Q: What does r2SCAN give for YCa2SbO6 (space group R-3, rhombohedral)?
A: The high-frequency edge of the phonon DOS is 739 cm-1, the DOS-weighted average phonon frequency ωav is 332 cm-1, the TD derived from the average phonon frequency is 638 K, the width of the widest forbidden frequency range between phonon bands is 68 cm-1, the zero-point vibrational energy is 61.8 meV atom⁻¹ and the heat capacity per unit mass at constant volume and 298 K is 0.509 kJ/(kg K).

Task: estimate the r²SCAN+rVV10 result for C6H8CdCl2N2 (space group P21/m, monoclinic).
Answer: high-frequency edge of the phonon DOS 3520 cm-1, zone-center wavenumber νLO of the highest longitudinal mode 3520 cm-1, DOS-weighted average phonon frequency ωav 1080 cm-1, TD derived from the average phonon frequency 2072 K, width of the widest forbidden frequency range between phonon bands 1486 cm-1 and zero-point vibrational energy 200.9 meV atom⁻¹

Task: estimate the r²SCAN+U result for NiP2O6 (space group C2/c, monoclinic).
Answer: high-frequency edge of the phonon DOS 1383 cm-1, zone-center wavenumber νLO of the highest longitudinal mode 1375 cm-1, DOS-weighted average phonon frequency ωav 528 cm-1, TD derived from the average phonon frequency 1013 K, width of the widest forbidden frequency range between phonon bands 130 cm-1 and zero-point vibrational energy 98.2 meV atom⁻¹

Q: What does r²SCAN+rVV10 give for Sn2S3 (space group P21/m, monoclinic)?
A: The high-frequency edge of the phonon DOS is 327 cm-1, the zone-center wavenumber νLO of the highest longitudinal mode is 326 cm-1, the DOS-weighted average phonon frequency ωav is 177 cm-1, the TD derived from the average phonon frequency is 339 K, the width of the widest forbidden frequency range between phonon bands is 0 cm-1 and the zero-point vibrational energy is 32.8 meV atom⁻¹.